We ran r2SCAN+rVV10 on the etch step *Ga + *AsH + HF(g) + NH3(g) → *Ga-F + *AsH-H + NH3(g) (HF splitting its H-F bond over Ga and AsH, with NH3 as the proton's relay) on GaAs(100)-(2×2), ending in As dimers with one H each (cell area 1.28 nm²) and found that its length of the new Ga-F bond in the product is 2.05 Å and its length of the new As-H bond in the product is 1.52 Å.